DFT results

A Cl atom (in Cl3Ti; bonded to Ti; one of 3 alike) of the adsorbed product of the step O-H* + TiCl4 → O-TiCl3* + HCl on amorphous Al2O3 with 7.2 OH per nm² (coverage 0.90 per nm²) was studied in r²SCAN ΔSCF on r²SCAN+rVV10 geometries (remark: not checked against measurements; one small patch, and a learned potential made the glass; the surface is metastable, as it has a lower form; the product may have lower forms), where its Cl 2p3/2 core-electron binding energy shift (ΔCEBE) relative to Cl bound to Ti in an isolated TiCl4 molecule equals -1.84 eV, its Cl 2p3/2 BE shift, initial-state part (reference: Cl bonded to Ti in gas-phase TiCl4) equals -1.13 eV and its final-state term of ΔBE(Cl 2p3/2) vs. gas-phase TiCl4 (reference Cl bonded to Ti) equals -0.71 eV.
Within DFT-r2SCAN, interstitial Zn in ZrSiO4 (space group I41/amd) is found to have a Bader charge of the Zn atom in charge state +2 of 1.31 e, a Bader charge of the Zn atom in charge state +1 of 1.14 e and a Bader charge of the Zn atom in charge state 0 of 0.48 e.
zinc blende AlN co-doped with 8.33% In and 8.33% La on the cation sites (stress-free, one quasi-random Al40In4La4N48 cell) was studied in r²SCAN+rVV10, where its ECN of N equals 3.6 and its mean bond distance of N to its bonded neighbours equals 1.921 Å.
Within DFT-r2SCAN, ZrO2 (zirconium oxide) (space group Pca2_1) (polar orthorhombic structure, axes b < c < a, in tension along [001], other stresses relaxed) is found to have a deformation energy ΔE at 1% strain in tension of 1.2 meV per atom, a deformation energy ΔE at 2.5% strain in tension of 7.3 meV per atom, a deformation energy ΔE at 5% strain in tension of 28.5 meV per atom, a deformation energy ΔE at 6.2% strain in tension of 43.6 meV per atom, a deformation energy ΔE at 7.5% strain in tension of 61.0 meV per atom and a deformation energy ΔE at 7.9% strain in tension of 66.8 meV per atom.
Within rev-vdW-DF2, the band of the antisymmetric C-H stretch of CH3 bonded to N (the higher in wavenumber of 2 such; 5 modes per cell) at the reacting site after the step O-H* + Hf(NMe2)4 → O-Hf(NMe2)3* + HNMe2 on (OH + H)/AlN(10-10) at full coverage (one OH atop each surface Al, one H atop each surface N) (0.9 nm² cell) (remark: the product may have lower forms) is found to have an average length of the stretching bonds of 1.104 Å.
CH3NCH2(ads) → CH3N(ads) + CH2(ads) on mixed-terminated (Co/Si) CoSi2(110) was studied in RPBE//rev-vdW-DF2, where its transition-state energy relative to the adsorbed reactant equals 1.06 eV and its transition-state energy referenced to the vapour-phase reactant equals -0.07 eV.
Within r²SCAN ΔSCF on HSE06 geometries, an Al atom (bonded to 3 N at 1.80 to 2.06 Å and 1 Si at 2.55 Å; 2.7 Å from the defect's centre; 0.6 Å into the Al0.25Ga0.75N from the interface at the N face (000-1) of Al0.25Ga0.75N) at an N vacancy (charge -1; 3.3 Å into the Al0.25Ga0.75N from the interface at the N face (000-1) of Al0.25Ga0.75N) in a stack of Si3N4/Al0.25Ga0.75N stack with interfaces on the polar Al0.25Ga0.75N faces (remark: atoms' shifts narrowly missed their lab check; one small model of the interface; the frozen core made Al's shifts 12% off in test molecules) is found to have an Al 2p chemical shift relative to the same atom in the absence of the defect of -1.00 eV.
Within RPBE//rev-vdW-DF2, cyclo[CCHCH2CH2CHCHCH2CH](ads) + O(ads) → cyclo[CCH2CH2CHCCHCH2CH](ads) + OH(ads) on Pt(111) is found to have a barrier height from the separately adsorbed reactants of 1.38 eV.
La/W-codoped Hf0.5Zr0.5O2 in the antipolar Pbca phase, 12.5 cation% La and 6.25 cation% W (stress-free, one quasi-random Hf13Zr13La4W2O64 cell) was studied in r²SCAN+rVV10 (remark: not checked against measurements), where its energy difference from the polar Pca2_1 phase, E − E(Pca2_1) equals 1.8 meV per formula unit.
Within r²SCAN on r²SCAN+rVV10 geometries, a surface O atom (bonded to H and Si, and to Ga of the adsorbate; 0.1 Å above the adsorbate-free surface's top heavy atom) beside intact adsorbed GaMe2(OiPr) on (101) surface of α-cristobalite SiO2 with a single-silanol density of 4.9 nm⁻² (coverage 0.61 per nm²) is found to have a ground-state QTAIM charge of O of -1.55 e and an O Bader charge (core-hole state, incl. hole charge) of -1.02 e.
The etch step (*As)2(*Br)2InBr → the surface without it + InBr3(g) (InBr3 leaving; once the site has reacted with 3 Br2) on bare In0.5Ga0.5As(110) (1.46 nm² cell) was studied in r²SCAN+rVV10 (remark: not checked against measurements; the alloy is an ordered stand-in), where its reaction energy to the separated products equals 1.53 eV.
Within DFT-HSE06, vanadium (V, which isn't a vacancy) on Ti's site in tetragonal SrTiO3 (space group I4/mcm) (charge -1, spin 1, about C1 symmetry, nucleus: O with 1 Ti at 1.85 Å, 1 V at 2.02 Å and 3 Sr at 2.64 to 2.76 Å, 2.02 Å from the atom with the most spin) (remark: some of the distortion may be the host's own) is found to have a ¹⁷O principal hyperfine coupling constant (smallest in magnitude) of 3.33 MHz, a ¹⁷O A-tensor eigenvalue of intermediate magnitude of 3.52 MHz, a ¹⁷O A-tensor eigenvalue of largest magnitude of 5.00 MHz and a core correction A_1c to the ¹⁷O Fermi-contact hyperfine coupling of 0.17 MHz.
Within DFT-r2SCAN, interstitial Li at the single Shockley stacking fault (3,1) on (0001) in SiC (space group P63mc) (4H polytype, Zhdanov numbers counted towards the Si face, charge +1) (remark: not checked against measurements) is found to have a fault segregation energy, minimum-energy site near the middle of the polar fault, negative for attraction, relative to the guest's lower-energy side of 0.011 eV.
The reaction In(CH3CN)* + 3 F* → In vacancy + InF3(CH3CN)(g) at a top In atom (originally bonded to 6 F) on InF3(01-12) (1.17 nm² cell) was studied in RPBE//r²SCAN+rVV10 (remark: not checked against measurements), where its etch product desorption energy equals 2.81 eV.
Within DFT-HSE06, interstitial Ta (Ta_{i}) in c-BN (in the lowest form on its migration path) (remark: not checked against measurements) is found to have a minimum principal component of the elastic dipole tensor, charge state +2, Fermi level at the valence band maximum (positive for expansion) of 44.4 eV, a P_2 (principal elastic dipole components ordered P_1 ≤ P_2 ≤ P_3, positive = expansive), q = +2, E_F = E_VBM of 59.9 eV and a P_max(q = +2, E_F = E_VBM), largest eigenvalue of the elastic dipole tensor (positive = expansion) of 87.8 eV.
Within DFT-r2SCAN, an N vacancy with added H and F near the interface of Si3N4 on Si(001) (0.1 Å into the Si from interface 1) (remark: one site in one model; not checked against measurements) is found to have a reaction energy for passivation exchanging atoms with gas-phase H2 and F2, Fermi level at mid-gap of Si, exothermic negative of -5.55 eV and a passivation reaction energy (negative if exothermic) from HF (Fermi level at mid-gap of Si) of -2.73 eV.
surface RhCl(CO)2 splitting into RhCl(CO) and CO, all adsorbed, on Al/Rh-terminated RhAl(110) precovered with 5.9 Cl per nm² (1.01 nm² cell) was studied in harmonic transition-state theory on r²SCAN+rVV10//rev-vdW-DF2 (remark: the same calculation in rev-vdW-DF2 missed its lab check on clean surfaces' barriers; may be too fast, as any rise to the separated fragments isn't counted), where its log10 of the reactive sticking coefficient at 300 °C, neglecting site blocking by the layer equals 0.0.
the decomposition of surface-bound SiH2F2 to surface-bound SiHF2 and hydrogen adatom on Rh(100) was studied in harmonic transition-state theory on rev-vdW-DF2 (remark: this method missed its lab check on barriers; it probably has a faster way to split; no saddle was found on the path; a reactant or product has no intact minimum), where its log10(k_rev/s⁻¹) at 300 °C, per site at unit coverages equals 0.7.
Within r²SCAN on HSE06 geometries, interstitial Pt in wurtzite GaN (space group P63mc) (charge +1, spin 1/2, about C1 symmetry, nucleus: Ga with 4 N at 1.89 to 2.10 Å and 1 Pt at 2.45 Å, 2.45 Å from the atom with the most spin) (remark: the sign means little, as η is near 1) is found to have a ⁶⁹Ga nuclear quadrupole coupling eQV_zz/h of 34.2 MHz.
Within DFT-r2SCAN, an O atom (neighbours Zn at 1.89 Å (which has 3 O), Zn at 1.89 Å (4 O), In at 2.11 Å (4 O); 4.36 Å from the defect) at an O vacancy holding one H (charge 0; as H on metal; the missing O was bonded to 3 In; nearest metals In at 2.2 Å, In at 2.3 Å, In at 2.4 Å, Zn at 3.2 Å and In at 3.7 Å) in low-density amorphous InGaZnO4 (4.75 g/cm³) (remark: a learned potential made the glass; it may ionize in a larger cell; this form is never the stable one in HSE06) is found to have a local s spin magnetization inside the PAW sphere of 0.004 electrons and a p spin population ρ_p inside the atom's PAW sphere of 0.036 electrons.
the reaction Al(EtCp)(CH3)2* → Al(EtCp)(CH3)* + CH3* on Al-terminated NiAl(100) was studied in harmonic transition-state theory on optB88-vdW//rev-vdW-DF2 (remark: the same calculation in rev-vdW-DF2 missed its lab check on barriers), where its reactive sticking coefficient at 300 °C (log10) equals 0.0.
A Zn atom (bonded to 4 O; 3.93 Å from the defect) at an O vacancy (charge 0; the missing O was bonded to 2 In and 2 Zn; nearest metals In at 1.7 Å, Zn at 2.1 Å, Zn at 2.4 Å, In at 2.6 Å and Zn at 3.2 Å) in a-InZnO (In:Zn = 1:2) was studied in HSE06 on r²SCAN geometries (remark: such values missed their lab check; a learned potential made the glass; it may ionize in a larger cell), where its ⁶⁷Zn quadrupolar coupling constant C_Q equals 22.7 MHz.
Within r²SCAN+rVV10, the reaction Si-O + H2S → Si-SH + H-O of one molecule with one Si-O bond in a-SiO2 with OH:Si = 1:6 (Si36O75H6 cell) (at one 1.61 Å bond picked as typical, with the attacked Si bonded to 4 O, and the leaving O to 2 Si at an angle of 150° to the bond, at the transition state) (remark: the glass is a bond-switching model) is found to have a net charge on the attacked Si by Bader partitioning of 3.14 e, a net atomic charge of the leaving O from Bader analysis of -1.51 e, a net Bader charge on the reacting molecule's S of -0.58 e and a Bader charge of the transferred hydrogen of 0.67 e.
a Si dangling bond (backed by three Si) near the interface of HfO2 on Si(001) (0.7 Å into the Si from interface 2, the lower (001) face of Si against HfO2, total charge 0, reaction: Si-H + H2O → Si-OH + H2) was studied in r²SCAN + transition-state theory with a kT/h prefactor (remark: one path at one site in one model; an end point may not be fully relaxed; more than one step, with one saddle converged; not checked against measurements), where its log10 of the ZPE-corrected forward rate constant in s⁻¹ at 125 °C equals 3.6 and its log10 of the ZPE-corrected forward rate constant in s⁻¹ at 400 °C equals 7.6.